First-principles data

- polar orthorhombic (Pca21) HfO2 with Y on 6.25% of the cation sites and compensating vacancies on 1.56% of the O sites, (001) film at -1% biaxial strain, one quasi-random Hf30Y2O63 cell, uniform polarization reversal with the polar and spacer layers swapping roles: DFT-PBEsol (remark: not checked against measurements) switching barrier 63.5 meV per formula unit, energy of the reversed state relative to the start, with the dopants left in place 20.1 meV per formula unit, spontaneous polarization (half the charge switched along c) 52.0 μC/cm²
- beta-Si3N4 (P63/m, no. 176), vacancy–aluminum complex (V_{N}–Al_{Si}), on N bonded to 3 Si at 1.73 Å on average, magnetization 0 μB per cell at charge 0 and 1 μB per cell at charge -1: DFT-r2SCAN (remark: such energies were too low in their lab check) vertical emission energy if radiative (electron capture at charge 0) 0.98 eV, vertical photoionization energy (electron release from charge -1) 3.07 eV, vertical emission energy if radiative (hole capture at charge -1) 1.92 eV, vertical photoionization energy (hole release from charge 0) 4.01 eV
- GaAs, substitutional iridium impurity at the gallium site, charge +1, spin 1/2, about C3v symmetry, nucleus: Ga with 4 As at 2.45 to 2.46 Å, 7.02 Å from the atom with the most spin, mean of 3 alike: r2SCAN on HSE06 geometries (remark: sensitive to the k-mesh; rough, as it's sensitive to the k-mesh; the isotropic part lacks core polarization; in a test radical the isotropic part was over 25% off the all-electron value) isotropic ⁶⁹Ga hyperfine coupling a 21.9 MHz, axial ⁶⁹Ga hyperfine coupling b (A∥ = a + 2b) 1.04 MHz
- the reaction Si3H8* → SiH3SiHSiH3* + H* on Si-terminated IrSi(011) (axes b < a < c) precovered with 4.4 PF3 per nm², 1.57 nm² cell: rev-vdW-DF2 (remark: this method missed its lab check on clean surfaces' barriers; it binds differently on the clean surface; the clean surface's value is doubtful) energy of the transition state less that on the clean surface, both relative to the gas 1.41 eV